DFT results

crystal	case	method	remark	isotropic HFCC of ²⁹Si [MHz]	axial component b of the ²⁹Si hyperfine tensor (A∥ = a + 2b) [MHz]
diamond cubic silicon	Sn_Si-C_i complex, charge -1, spin 1/2, about Cs symmetry, nucleus: Si with 4 Si at 2.33 to 2.36 Å, 3.72 Å from the atom with the most spin, mean of 2 alike	HSE	probably depends on the cell's size; the isotropic part lacks core polarization	-21.8	-2.62